First-principles data

Within r2SCAN, an O atom (bonded to 1 In, 2 Ga and 1 Zn; 2.40 Å from the defect) at interstitial H (charge -1; as H on metal; nearest metals Ga at 1.8 Å, Zn at 1.9 Å, In at 2.0 Å, Ga at 3.3 Å and Zn at 3.7 Å) in amorphous In-Ga-Zn oxide (In:Ga:Zn = 2:2:1) (remark: such values missed their lab check; a learned potential made the glass; usually not the lowest form at this charge) is found to have a ¹⁷O quadrupolar coupling constant C_Q of -4.25 MHz and a η (EFG) of 0.67. A Zn-on-W substitution (Zn_W) in N1 W1 (space group Pm-3m) (chemical potentials bounded by the elemental phases or spontaneous vacancy formation, competing compounds not considered) was studied in r2SCAN (remark: not checked against measurements), where its defect formation energy of dissolved Zn, W-rich chemical potentials, bulk Zn reference equals 2.70 eV and its defect formation energy of dissolved Zn, N-rich chemical potentials, bulk Zn reference equals 1.74 eV. Within r2SCAN, Ta2N (space group P-31m) is found to have an average Bader charge of Ta of 0.93 e and an average Bader charge of N of -1.86 e. Within transition-state theory on rev-vdW-DF2//r²SCAN+rVV10, the reaction GeH2* → Ge* + H2(g) (elimination from an adsorbed fragment; the group's H leaves with one of its own H atoms) bridging neighbouring atoms of two dimers in one row (Ge and Ge) on otherwise clean Ge(001)-2×1 (2.56 nm² cell) (remark: not checked against measurements; a higher saddle may lie on the way; other bonds change too; the surface rearranged as it relaxed) is found to have a log k (base 10, s⁻¹), 300 °C of 3.6, a log k (base 10, s⁻¹), 400 °C of 5.1 and a log k (base 10, s⁻¹), 500 °C of 6.1. A Ni-on-Hf substitution (Ni_Hf) in monoclinic HfO2 (space group P2_1/c) (charge +2, spin 1, about C1 symmetry, nucleus: Ni with 6 O at 1.84 to 2.01 Å, part of the defect, 1.94 Å from the atom with the most spin) was studied in HSE06 (remark: a lower, rearranged state exists), where its N↑ − N↓ in the atom's Voronoi cell equals -0.047 electrons, its net s-electron spin within the atom's projector augmented-wave sphere equals -0.003 electrons, its atomic p spin population ρp (PAW sphere) equals -0.005 electrons and its atomic d spin population ρd (PAW sphere) equals -0.038 electrons. Within r2SCAN, B at an interstitial site (B_i) in Mo1 Si2 (space group I4/mmm) (remark: not checked against measurements; may not be converged with the cell's size) is found to have a formation energy relative to the most stable B site in the extreme Mo-rich limit, where a native defect has zero formation energy of 2.05 eV, a formation energy relative to the most stable B site in the extreme Si-rich limit, where a native defect has zero formation energy of 0.00 eV and an E_f − E_f,min for B sites at mid-range chemical potentials of 0.57 eV. gaseous Y(NH2)3⁻ (doublet, anion of: triamidoyttrium) was studied in ωB97X-D3(BJ), where its distance from central Y to ligand N equals 2.194 Å and its angle subtended at Y by two N atoms equals 110 degrees. Within RPBE//rev-vdW-DF2, the H-transfer step from adsorbed BHCl2 to the Mo(111) surface, BHCl2* → BCl2* + H* (remark: not checked against measurements) is found to have a ΔEr (each adsorbed species calculated separately) of 0.35 eV. the reaction Al(C2H5)2(acac)* → Al(C2H5)2* + acac* on Al-terminated θ-CuAl2(001) (acac: acetylacetonate) was studied in rev-vdW-DF2 (remark: this method missed its lab check; the surface itself rearranges; DFT didn't follow the whole path), where its energy barrier for the surface reaction from the adsorbed initial state equals 1.02 eV and its transition-state energy relative to the gas-phase reactant equals -1.00 eV. An O atom (neighbours Zn at 1.86 Å (which has 3 O), Ga at 1.90 Å (4 O), Zn at 1.99 Å (4 O), Zn at 2.07 Å (3 O); 2.73 Å from the defect) at an O vacancy holding one H (charge +1; as H on metal; the missing O was bonded to 1 Ga and 2 Zn; nearest metals Ga at 1.8 Å, Zn at 1.9 Å, Zn at 2.3 Å, Zn at 2.6 Å and Ga at 3.3 Å) in amorphous In-Ga-Zn oxide (In:Ga:Zn = 1:3:6) was studied in LAK on r²SCAN geometries (remark: such values missed their lab check; a learned potential made the glass; the sign means little, as η is near 1), where its ¹⁷O quadrupolar coupling constant C_Q equals 1.73 MHz and its η (EFG) equals 0.99. A Zr-on-Ga substitution (Zr_Ga) in ordered Ga0.125Al0.875N (space group Cm) (chemically ordered alloy, elemental reservoirs (Δμi = 0 for all species)) was studied in rev-vdW-DF2 with HSE06 band edges (remark: not checked against measurements), where its defect formation enthalpy with the Fermi energy at midgap equals -0.93 eV and its q minimizing the formation energy E_f(q) at EF = Eg/2 above the VBM equals 1 e. Within PBEsol on r²SCAN+rVV10 geometries, anatase TiO2 with 1 N for O and 1 interstitial H in 16 formula units (lowest arrangement found, stress-free, space group Pm, the ideal anatase cell's axes a ≤ b) (remark: not checked against measurements) is found to have an a-axis Born effective charge averaged over the Ti atoms of 6.53 e, an average Born effective charge of Ti along the b axis of 6.49 e, an average Born effective charge of Ti along the c axis of 5.68 e, an a-axis Born effective charge averaged over the O atoms of -3.34 e, an average Born effective charge of O along the b axis of -3.20 e and an average Born effective charge of O along the c axis of -2.86 e. A full inhibitor layer of butanethiol (bound by BuSH + NH2* → C4H9S* + NH3) on (101)-oriented α-cristobalite SiO2 capped with 4.9 NH2 per nm² of surface (4.9 molecules per nm² in a 1.63 nm² surface cell) was studied in ωB97M-V//r²SCAN+rVV10 (remark: r2SCAN+rVV10 missed its lab check on layers' densities and losses; the slab has a lower form; this layer may not form), where its mean energy of reaction per molecule equals -0.26 eV and its reaction energy for refilling the vacancy left by the most weakly bound molecule equals -0.37 eV. Within optB88-vdW//rev-vdW-DF2, the elementary step *BCl → *B + *Cl on Rh(111) (remark: not checked against measurements) is found to have a ΔEr (each adsorbed species calculated separately) of 0.31 eV. Within r²SCAN+rVV10//rev-vdW-DF2, the reaction cyclo[CH(SiCl)CHCHCHCH]* → (Cp)* + SiCl* on Si-terminated ZrSi2(021) (axes c < a < b) (remark: not checked against measurements) is found to have a ΔEr (each adsorbed species calculated separately) of -0.57 eV. Within r2SCAN, polar orthorhombic (Pca2_1) Hf0.5Zr0.5O2, La on 6.25% of cation sites, Ti on 3.12% of cation sites, compensating O vacancies on 1.56% of O sites (σ = 0, Zr15Hf14La2TiO63 SQS (one configuration), monodomain, direction 1 = longest axis, direction 3 = +P defined from the fluorite structure) (remark: not checked against measurements) is found to have an elastic stiffness coefficient c11 (Voigt notation) of 290 GPa, an elastic stiffness coefficient c22 (Voigt notation) of 360 GPa, an elastic stiffness coefficient c33 (Voigt notation) of 356 GPa, an elastic stiffness coefficient c23 (Voigt notation) of 116 GPa, an elastic stiffness coefficient c13 (Voigt notation) of 86 GPa and an elastic stiffness coefficient c12 (Voigt notation) of 110 GPa. gaseous EtNH2⁺ (doublet, cation of: ethylamine) was studied in ωB97X-D3(BJ), where its E_ZPE equals 2.460 eV. Within r²SCAN-D4//PBE0-D3(BJ), the gas-phase reaction Hf(NiPr2)(OMe)3 → HfH(OMe)3 + iPrN=CMe2 (remark: not checked against measurements) is found to have a ΔH_rxn at 298 K of 162.2 kJ/mol. Within r²SCAN on r²SCAN+rVV10 geometries, a free-standing (001) film of 6 cation layers cut from polar orthorhombic (Pca21) HfO2 (polar axis c, 1×2 cell, with 2 × (OH⁻ added on the positive face and H⁺ added on the negative face), doped with 2 Nd for Hf and 1 O vacancy per 52 Å² cell, dopants in the middle layers) (remark: not checked against measurements; the doped film is only metastable; sensitive to the arrangement of H; its sign can depend on which middle layer the dopants took) is found to have a doping-induced change in the vacuum level difference (positive polar surface minus negative polar surface) of -1.49 eV. Within ωB97M-V//ωB97X-D3(BJ), gaseous GeH2(NH3) (name: amminedihydridogermanium) is found to have a cation relaxation energy (E_relaxed − E_neutral geometry) of -0.61 eV. Within r²SCAN+rVV10, AlEt3 adsorbed on bare amorphous InGaZnO4 (molecular adsorption, coverage 0.86 nm⁻²) (remark: one small patch, and a learned potential made the glass; at best metastable, as a reacted form is lower in r2SCAN+rVV10) is found to have a Bader charge on the adsorbate (net, positive for electron loss) of 0.31 e and a vacuum energy level shift on adsorption of -0.54 eV. The reaction PhSH → SH* + C6H5* (PhSH = benzenethiol) on pristine TiN(100) (A = 1.16 nm², P = 10 Pa) was studied in transition-state theory on r²SCAN+rVV10 (remark: this method missed its lab check on sticking probabilities; the product can fall back, so it assumes a further step that takes 1 s; with estimated vibrations), where its base-10 logarithm of the per-site net rate in s⁻¹ at 150 °C, assuming no competing reactions equals 3.8, its base-10 logarithm of the per-site net rate in s⁻¹ at 250 °C, assuming no competing reactions equals 1.0, its base-10 logarithm of the per-site net rate in s⁻¹ at 350 °C, assuming no competing reactions equals -1.4 and its base-10 logarithm of the per-site net rate in s⁻¹ at 450 °C, assuming no competing reactions equals -3.1. Within LAK on r²SCAN geometries, an In atom (bonded to 5 O and 1 H; to 5 O without the defect; 2.12 Å from the defect) at interstitial H (charge -1; as H on metal; nearest metals In at 1.9 Å, In at 2.1 Å, In at 2.9 Å, In at 3.2 Å and In at 3.7 Å) in a-InGaZnO (In:Ga:Zn = 3:1:1) (remark: such values missed their lab check, which had only other elements; a learned potential made the glass; usually not the lowest form at this charge; includes a lasting rearrangement of the glass) is found to have a ¹¹⁵In NMR quadrupolar coupling parameter C_Q of 145 MHz. The reaction O-H* + Mo(NtBu)2(NMe2)2 → O-Mo(NtBu)(NHtBu)(NMe2)2* (Mo(NtBu)2(NMe2)2 = bis(tert-butylimido)bis(dimethylamido)molybdenum) on hydroxylated (-111) surface of monoclinic ZrO2, with 4.5 bridging OH groups per nm² (A = 1.33 nm², P = 10 Pa) was studied in transition-state theory on ωB97M-V//r²SCAN+rVV10 (remark: r2SCAN+rVV10 missed its lab check on sticking probabilities; includes a rearrangement of the surface), where its log10 of the first-order rate constant for reaction of the adsorbed species, in s⁻¹, at 250 °C equals 8.0. Within RPBE//r²SCAN+rVV10, the reaction Cl(g) → Cl(surface) on Cl-covered Pt(111) at a coverage of 11.2 Cl atoms/nm², starting from the clean surface (0.80 nm² slab cell) (remark: r2SCAN+rVV10 missed its lab check; a rebuilt layer, which a real surface needn't reach; r2SCAN+rVV10's magnetism here may be an artefact) is found to have an integral reaction energy at this coverage, averaged from zero coverage of -1.97 eV. Within r2SCAN, an O atom (bonded to 2 In and 2 Ga; 3.89 Å from the defect) at interstitial H (charge -1; as H on metal; nearest metals In at 1.8 Å, Ga at 1.9 Å, Ga at 3.2 Å, In at 3.3 Å and Ga at 3.7 Å) in amorphous In-Ga oxide (In:Ga = 1:2) (remark: not checked against measurements; a learned potential made the glass; usually not the lowest form at this charge; without the cell's charged background, about 0.2 eV higher per unit of positive charge; with the core hole its sign may differ) is found to have an O 1s BE shift (initial state only) vs. mean O BE of the defect-free film of -0.25 eV and an initial-state ΔBE(O 1s) vs. the same atom without the defect of -0.11 eV. Zr2Al (space group I4/mcm) (averaged over orientations, single crystal with fully diffuse surfaces) was studied in r²SCAN + a Boltzmann size-effect model (remark: not checked against measurements; its bulk resistivity comes from a calculation that missed its lab check), where its resistivity at 295 K for a film thickness of 5 nm equals 58.9 micro-ohm cm, its resistivity at 295 K for a film thickness of 10 nm equals 51.8 micro-ohm cm, its resistivity at 295 K for a film thickness of 20 nm equals 48.4 micro-ohm cm and its resistivity at 295 K for a film thickness of 50 nm equals 46.6 micro-ohm cm. Within RPBE//rev-vdW-DF2, the reaction AlHCl2* → AlCl2* + H* on Al/Co-terminated CoAl(110) (remark: this method puts whole depositions too far uphill) is found to have a ΔEr (each adsorbed species calculated separately) of -0.10 eV. the gas-phase oxygen transfer MoI4 + N2O → MoOI4 + N2 was studied in ωB97X-D3(BJ), where its ΔrS(298 K, 1 bar) equals 0.3 J/(mol K) and its zero-point vibrational energy contribution to the heat of reaction equals -7.1 kJ/mol. Within rev-vdW-DF2, the H in-diffusion saddle point at the (110)-oriented Cu surface (H areal density 1.8 × 10¹⁴ cm⁻², lowest-energy subsurface site no deeper than 2.15 Å ↔ lowest-energy site at 2.15–4.3 Å depth) is found to have a Δr_max (host atoms) of 0.17 Å and a strain energy in the host matrix of 0.21 eV. Within ωB97M-V//ωB97X-D3(BJ), the gas-phase dissociative electron attachment e⁻ + BCl(OiPr) → B(OiPr) + Cl⁻ (remark: not checked against measurements) is found to have a thermochemical threshold at 0 K of -0.55 eV. the aqueous etch step in which H2O, aided by H3PO4, breaks the Si-N bond of Si(OH)-NH at one corner of the silicon nitride model cage Si4(NH)6 with H on the other corners (3 added explicit waters, c(etchant) = 1 mol/L, along the associative path) was studied in ωB97M-V/SMD//B3LYP-D4 (remark: this method missed its lab check), where its IM3 adduct electronic energy (vs. free reactants) equals -102.1 kJ/mol, its electronic energy of the fourth transition state relative to the separated reactants (2 H transfers) equals -80.5 kJ/mol, its electronic energy of the fourth intermediate (an adduct) with respect to the isolated reactants equals -102.6 kJ/mol, its relative electronic energy of adduct IM5 (separated reactants as zero) equals -95.6 kJ/mol, its electronic energy of the sixth transition state relative to the separated reactants (Si-N breaks) equals -87.5 kJ/mol and its electronic energy of the product complex relative to the isolated reactants equals -180.3 kJ/mol.